DFT results

Within transition-state theory on ωB97M-V//r2SCAN+rVV10, tetrakis(tert-butoxo)hafnium adsorbed on a full inhibitor layer of bis(dimethylamino)dimethylsilane (bound by SiMe2(NMe2)2 + H* → SiC4H12N* + C2H7N; 2.1 per nm²), less one molecule per cell, on a-SiO2 with a surface OH coverage of 4.1 per nm² (in-plane cell area 1.45 nm²) (remark: not checked against measurements; crowded by its periodic images; one patch of a glass that a learned potential made; the reference layer relaxed to a lower form; the slab has a lower form; with estimated vibrations) is found to have an Arrhenius desorption activation energy of the intact molecule at 250 °C of 1.13 eV, a log10 of the molecular desorption rate constant in s⁻¹ at 150 °C of 7.3, a log10 of the molecular desorption rate constant in s⁻¹ at 250 °C of 9.9 and a log10 of the molecular desorption rate constant in s⁻¹ at 350 °C of 11.7.